{"compound": "hydroxyl-covered wurtzite-type ZnO(0001) bearing 5.6 bridge-bonded OH groups per square nanometer", "system": "surface Zn atom (bonded to 3 O; 1.4 Å below the adsorbate-free surface's top heavy atom) beside intact adsorbed SiH4, 0.92 nm⁻² coverage", "method": "PBEsol ΔSCF on r2SCAN+rVV10 geometries", "remark": "its lab check passed, but had no case like this; the slab has an unscreened polarization field; the slab's own field lowers the top's lines by roughly 0.2 eV against the substrate's; its calibration, in a metal, may not carry over; at best metastable, as a reacted form is lower; a bond of the surface opens", "core-level Zn 2p3/2 binding energy (from the vacuum level of the adsorbate-free surface, calibrated to one measured line) [eV]": 1024.55}